With WC, we obtain for Bi substituting for Ge (site 3 of 3) in Ge3Si3N8 (Pm) (1 in 6) (remark: doubtful: it includes the strain energy of another functional's geometry) a substitution energy E_sub of 5.66 eV.
With PBE0@PBE, we obtain for ordered WS0.25Se1.75 (P3m1, #156) a calculated maximum bandgap in the neighbourhood of the Fermi energy of 1.846 eV and a calculated ε(lowest unoccupied) − ε(highest occupied) of 1.846 eV.